| Formula | Symmetry | Method | Remark | Energy of mixing from Fe3Al4 and Fe3In4 in the C2/m structure [meV/atom] |
|---|---|---|---|---|
| In4Al8Fe9 | No. 1 | HSE06 | doubtful: it includes the strain energy of another functional's geometry | 43.05 |